With r²SCAN+rVV10, we obtain for a single Sr atom on free-standing 1H-MoS$_{2}$ monolayer with a double O_S substitution at one S column (at its final position after adsorption) (remark: the spin state depends on the k-mesh) a Hirshfeld moment of Sr of 0.00 μB and a net spin moment of 2 μB.